Au5CuBi4 (I4), (110) surface, 18.2 Å film
functional: DFT (LDA)
N(E) within ~0.2 eV of E_F: 0.451 states/eV per atom

Sr2PdCu4Sb3 (strontium palladium copper antimonide) (#21), Bi_{Sb} (4-fold site), sublattice concentration 1/9
functional: MS0
N(E) within ~0.4 eV of E_F: 0.291 states/eV per atom

Mg3Y4Sn (R-3m), Pb substituting for Mg (next to 3 Mg, 3 Sn and 8 Y), 1 in 12
functional: OFR2
remark: doubtful: it includes the strain energy of another functional's geometry
ΔE_sub: -1.07 eV

MgAl2B6 (magnesium aluminum boride) (#191), (10-10) surface, 13.6 Å thick film
functional: DFT-PBEsol
remark: doubtful
E_vac − E_F: 5.09 eV

TiSi3C4 (Amm2), neutral Si vacancy (site 1 of 2), 64-atom cell
functional: MGGAC
remark: doubtful
net spin magnetization integrated over the cell: 0.202 μ_B
largest local spin magnetic moment μ_spin: 0.031 μ_B

(010) Al5As2Sb3 surface (#8), 8.4 Å thick film
functional: MS2
CBM depth below vacuum: 4.16 eV

(010) intermetallic PdAu3In surface (#63), 10.7 Å thick film
functional: DFT-HSE06
remark: doubtful: it includes the strain energy of another functional's geometry
surface energy γ: 0.99 J/m2

(100) intermetallic CrAu8 surface (#139), 8.6 Å thick film
functional: DFT-r2SCAN
⟨d_NN⟩: 2.796 angstrom
z_max − z_min of the slab's atomic positions: 7.216 angstrom
shortest interatomic distance: 2.748 angstrom

CaCuAs (calcium copper arsenide) (#109)
functional: r2SCAN+D3(BJ)-ATM+SOC
remark: doubtful: it includes the strain energy of another functional's geometry
E_f: -0.89 eV atom⁻¹

Ti2Co2Cu2GaAl (P-4m2)
functional: SOGGA
N(E) within ~0.4 eV of E_F: 0.756 states/eV per atom

Ca3Mg8La (R3m)
functional: DFT-r2SCAN
N(E) within ~0.4 eV of E_F: 0.684 states/eV per atom

Ti2MnFePt2Al2 (#115), Ag_{Fe}, sublattice concentration 1/4
functional: DFT-PBEsol
remark: doubtful
a-axis length: 4.261 angstrom
unit-cell parameter c: 6.034 angstrom
doped-site bond distance d_avg, averaged over the 8 nearest neighbours: 2.674 angstrom
relative change in mean atomic volume: 1.854 %

anti-ThCr2Si2-type La2BiO2, Na_{La}, sublattice concentration 1/10
functional: DFT-r2SCAN
N(E) within ~0.4 eV of E_F: 0.130 states/eV per atom

intermetallic Sc2RhPd (#123)
functional: WC
remark: doubtful: it includes the strain energy of another functional's geometry
E_f: -0.96 eV atom⁻¹

intermetallic Ti3Pd4Al (#51), neutral V_{Ti} (site 3 of 3), 32-atom cell, chemical potentials of the pure elements
functional: DFT-PBEsol
defect formation enthalpy ΔH_f: 1.40 eV

Sn2Te5 (C2/m), (010) surface, 8.6 Å film
functional: DFT-HSE06
calculated energy gap: 1.13 eV